First-principles data

r2SCAN+rVV10 run on CoAg3Cu2 (space group C2/m) (remark: doubtful: it includes the strain energy of another functional's geometry) finished: formation energy per atom = 0.20 eV atom⁻¹
mBEEF run on cubic H6KRhSr (space group F-43m, #216), (110) facet, 10.8 Å film finished: calculated bandgap = 3.55 eV
DFT (r2SCAN) run on tetragonal Au5Pt4 (space group I4/mmm, #139), (110) facet, 12.1 Å film finished: average nearest-neighbour interatomic distance = 2.808 Å, geometric slab thickness excluding atomic radii = 10.44 Å, shortest nearest-neighbor distance = 2.762 Å
HSE12s run on hexagonal Bi2GaHf6 (space group P-62m, #189), (10-10) facet, 19.7 Å film finished: density of electronic states g(E) within roughly 0.2 eV on either side of the Fermi level = 0.552 states/eV per atom
hybrid DFT (HSE06) run on orthorhombic I5KNa4 (space group Immm, #71), (100) facet, 4.6 Å film finished: CBM depth below vacuum = 1.96 eV
v2-sregTM run on NbW3Se5Te3 (space group P3m1), neutral Li interstitial, 36-atom cell finished: density of electronic states g(E) within roughly 0.4 eV on either side of the Fermi level = 0.329 states/eV per atom
DFT-PBEsol run on CdZn4SeTe4 (space group Imm2) (remark: without LO-TO splitting) finished: highest Γ-point phonon frequency = 214 cm-1
PET-MAD-S 1.6 (machine-learned potential) run on Ag2IrCu21 (space group P2/m) finished: K_0 = 138 GPa
DFT-PBEsol run on rhombohedral H6Li4Os (space group R-3c, #167), neutral osmium monovacancy, 44-atom cell finished: total spin moment m_s of the cell = 2 μB, largest atomic spin magnetic moment = 0.556 μB
DFT (r2SCAN) run on rhombohedral AsGaInP (space group R3m, #160), neutral gallium monovacancy (site 4 of 4), 48-atom cell, from the pure elements finished: ΔE_f = 3.93 eV
DFT-PBEsol run on hexagonal CNTa2 (space group P-6m2, #187), phosphorus on the carbon site, 1 in 8 finished: density of electronic states g(E) within roughly 0.4 eV on either side of the Fermi level = 0.475 states/eV per atom
HSE12s run on orthorhombic Hf3MgN (space group Cmcm, #63), (110) facet, 12.5 Å film finished: calculated bandgap = 0.00 eV
HISS+SOC run on Ba2HgO2Br2 (space group C2/m), (010) surface, 6.4 Å film finished: calculated direct gap E_g,dir = 4.607 eV
r2SCAN+D3(BJ) run on trigonal Pt3S3SeTe2 (space group P3m1, #156), neutral lithium interstitial, 36-atom cell finished: maximum host-atom displacement Δr_max = 0.262 Å
hybrid DFT (HSE06) run on tetragonal Hf5MnRh4 (space group P4/mmm, #123) (remark: doubtful) finished: density of electronic states g(E) within roughly 0.2 eV on either side of the Fermi level = 0.669 states/eV per atom
DFT (r2SCAN) run on orthorhombic Ag5AuCu2 (space group Pmm2, #25) finished: formation energy per atom = 0.02 eV atom⁻¹